Simulation summary

With DFT (r2SCAN), we obtain for a neutral Y vacancy in YPtSi (space group Pnma) a vacancy-induced change in total magnetic moment of 0.00 μ_B. With DFT (r2SCAN), we obtain for a neutral vacancy on the Ga sublattice in V₅Ga₂C₃ (space group R3̄m) a vacancy-induced change in total magnetic moment of 0.00 μ_B. With DFT (r2SCAN), we obtain for a neutral vacancy on the Ga sublattice in MnGa₂F₆ (space group Pnma) a vacancy-induced change in total magnetic moment of 1 μ_B. With DFT (r2SCAN), we obtain for a neutral vacancy on the Zn sublattice in CdZn₂S₃ (space group Cmc2₁) a vacancy-induced change in total magnetic moment of 0.00 μ_B. Calculations on a neutral S vacancy in Y12Si5S28 (space group P1) with DFT (r2SCAN) yield a vacancy-induced change in total magnetic moment of 0.00 μ_B. With r2SCAN+rVV10, we obtain for a neutral I vacancy in Cs4TlI5 (space group I4) a vacancy-induced change in total magnetic moment of 1 μ_B. With DFT (r2SCAN), we obtain for a neutral vacancy on the Pt sublattice in Li₂Pt₃Si (space group R3̄m) a vacancy-induced change in total magnetic moment of 0.00 μ_B. Calculations on a neutral Al vacancy in V2AlC MAX phase (space group P63/mmc) with DFT (r2SCAN) yield a vacancy-induced change in total magnetic moment of 0.00 μ_B. Calculations on a neutral vacancy on the S sublattice in Sc₂TeS (space group R3m) with DFT (r2SCAN) yield a vacancy-induced change in total magnetic moment of 0.00 μ_B. With DFT (r2SCAN), we obtain for a neutral vacancy on the O sublattice in Nd₂CuSnO₆ (space group P2₁/m) (remark: 4f moments left out) a vacancy-induced change in total magnetic moment of 0.00 μ_B. With DFT (r2SCAN), we obtain for a neutral vacancy on the O sublattice in HfB₂O₅ (space group P2₁/c) a vacancy-induced change in total magnetic moment of 0.00 μ_B. Calculations on a neutral vacancy on the Zn sublattice in zinc thiogallate (space group P4̄2m) with DFT (r2SCAN) yield a vacancy-induced change in total magnetic moment of 0.00 μ_B. With r2SCAN+U, we obtain for a neutral vacancy on the vanadium sublattice in In₃VO₆ (space group Ia3̄) a vacancy-induced change in total magnetic moment of 1 μ_B. With DFT (r2SCAN), we obtain for a neutral vacancy on the N sublattice in Hf₆N₅ (space group C2/m) a vacancy-induced change in total magnetic moment of 0.00 μ_B. With DFT (r2SCAN), we obtain for a neutral vacancy on the O sublattice in RbBiO₂ (space group C2/c) a vacancy-induced change in total magnetic moment of 0.00 μ_B. With DFT (r2SCAN), we obtain for a neutral vacancy on the Al sublattice in Hf₃AlC (space group Cmcm) a vacancy-induced change in total magnetic moment of 0.00 μ_B. With DFT (r2SCAN), we obtain for a neutral vacancy on the O sublattice in CaAs₂O₆ (space group P3̄1m) a vacancy-induced change in total magnetic moment of 0.00 μ_B. Calculations on a neutral vacancy on the S sublattice in CdZn₃S₄ (space group P4̄3m) with hybrid DFT (HSE06) yield a vacancy-induced change in total magnetic moment of 0.00 μ_B. Calculations on a neutral Se vacancy in ScGeSe3 (space group R-3) with r2SCAN+rVV10 yield a vacancy-induced change in total magnetic moment of 0.00 μ_B. Calculations on a neutral O vacancy in Ag4SiO4 (space group P42/n) with hybrid DFT (HSE06) yield a vacancy-induced change in total magnetic moment of 0.00 μ_B. With DFT (r2SCAN), we obtain for a neutral Y vacancy in Y2MgIr2 (space group Immm) a vacancy-induced change in total magnetic moment of 0.00 μ_B. With DFT (r2SCAN), we obtain for a neutral vacancy on the In sublattice in InHf₃N₂ (space group P6₃/mmc) a vacancy-induced change in total magnetic moment of 0.00 μ_B. With r2SCAN+rVV10, we obtain for a neutral W vacancy in WSeS (space group P-3m1) a vacancy-induced change in total magnetic moment of 0.00 μ_B. Calculations on a neutral vacancy on the O sublattice in MgIrO₄ (space group P2₁/c) with DFT (r2SCAN) yield a vacancy-induced change in total magnetic moment of 0.93 μ_B. With DFT (r2SCAN), we obtain for a neutral vacancy on the O sublattice in cadmium orthoborate (space group P1̄) a vacancy-induced change in total magnetic moment of 0.00 μ_B. Calculations on a neutral vacancy on the O sublattice in Ba₄Sn₄O₁₁ (space group Amm2) with DFT (r2SCAN) yield a vacancy-induced change in total magnetic moment of 0.00 μ_B. With DFT (r2SCAN), we obtain for a neutral vacancy on the N sublattice in Y₄Ga₂N (space group I4/mmm) a vacancy-induced change in total magnetic moment of 0.00 μ_B. With DFT (r2SCAN), we obtain for a neutral In vacancy in Ag2In2TeS3 (space group C2) a vacancy-induced change in total magnetic moment of 0.88 μ_B. Calculations on a neutral vacancy on the Si sublattice in gadolinium pyrosilicate (space group Pnma) with DFT (r2SCAN) yield a vacancy-induced change in total magnetic moment of 0.00 μ_B. Calculations on a neutral N vacancy in Mg3Al2N4 (space group C2/c) with DFT (r2SCAN) yield a vacancy-induced change in total magnetic moment of 1 μ_B. Calculations on a neutral vacancy on the O sublattice in Hf₂ZrO (space group Cc) with DFT (r2SCAN) yield a vacancy-induced change in total magnetic moment of 0.00 μ_B. With r2SCAN+rVV10, we obtain for a neutral vacancy on the B sublattice in ferruccite (sodium tetrafluoroborate) (space group Cmcm) a vacancy-induced change in total magnetic moment of 1 μ_B.